Crystal & Symmetry & Case & Method & Remark & Result & experimental value \\
\hline
LiVOF₃ & P2₁, monoclinic & - & r2SCAN+U & the magnetic order is undecided & net moment 0.17 μB/atom & - \\
LiCrF₄ & P2₁/c, monoclinic & - & PBE & - & energy of formation -2.76 eV/atom & - \\
Mg₂SnS₄ & Pmn2₁, orthorhombic & - & r2SCAN & - & net moment 0.00 μB/atom & - \\
Ba₄Mg₃(CO₃)₆(C₂O₄) & P1̄, triclinic & - & PBE0 & - & energy of formation -2.17 eV/atom & - \\
Cs₃CdH₅ & I4/mcm, tetragonal & - & r2SCAN & - & density 3.85 g/cm³; energy above competing phases -6 meV/atom; cohesive energy 1.91 eV/atom & - \\
LiYTe₂ & Fd3̄m, cubic & - & HSE06 & - & calculated least direct gap 1.63 eV & - \\
MgHgTe₂ & Pmc2₁, orthorhombic & - & r2SCAN+rVV10 & - & energy of formation -0.58 eV/atom & - \\
HoWN₃ & Pnma, orthorhombic & - & PBE & - & density 10.92 g/cm³; energy above competing phases 53 meV/atom; states at Fermi level 0.01 per eV per atom & - \\
β-GaO(OH) & - & - & r2SCAN & - & density 5.41 g/cm³; cohesive energy 4.42 eV/atom & GaO(OH) (phase not stated): density 5.23 g/cm³ (orthorhombic) \\
KAgF2 & R-3m & - & r2SCAN & - & net moment 0.00 μB/atom & - \\
LiVMoO4 & Imma & - & r2SCAN & - & net moment 0.00 μB/atom & - \\
Hf₂Mn₃Fe & P6₃/mmc, hexagonal & - & r2SCAN & - & net moment 0.69 μB/atom & - \\
La₂Lu₄O₉ & C2/m, monoclinic & - & PBE & - & density 8.54 g/cm³; energy above competing phases 84 meV/atom; cohesive energy 6.95 eV/atom & - \\
TlAgHgO₂ & C2/c, monoclinic & NSP calculation & r2SCAN+rVV10 & - & volume 18.2 Å³/atom & - \\
LiInP₂Se₆ & P3̄1c, trigonal & - & HSE06 & - & calculated band gap 1.94 eV & - \\
Sc₃Au₄C & Immm, orthorhombic & - & r2SCAN & - & density 10.95 g/cm³; energy above competing phases 229 meV/atom; cohesive energy 4.75 eV/atom; states at Fermi level 0.32 per eV per atom & - \\
Cl₂·2H₂O & Cm, monoclinic & - & r2SCAN+D4 & - & density 1.48 g/cm³; energy above competing phases 23 meV/atom & - \\
CuVO2 & C2/c & - & r2SCAN+U & - & energy of formation -1.80 eV/atom & - \\
MgVNi₂Sb₂ & I4̄2d, tetragonal & - & PBE & - & density 6.79 g/cm³; energy above competing phases 28 meV/atom; cohesive energy 3.92 eV/atom; states at Fermi level 0.79 per eV per atom & - \\
CsPd₂As₂ & I4/mmm, tetragonal & - & r2SCAN & - & energy of formation -0.51 eV/atom & - \\
Ba₂TaMoO₆ & Fm3̄m, cubic & - & r2SCAN & - & shear modulus 101 GPa; Young's modulus 253 GPa & - \\
BaHgS2 & R-3m & - & r2SCAN+rVV10 & - & energy of formation -1.27 eV/atom & - \\
Rb₃TaS₄ & I4̄3m, cubic & - & r2SCAN & - & net moment 0.00 μB/atom & - \\
ScI₃ & P6₃/mmc, hexagonal & - & HSE06+D3 & - & energy of formation -1.27 eV/atom & ScI3 (FeCl3 type, R-3): formation enthalpy -552 kJ/mol (298 K) \\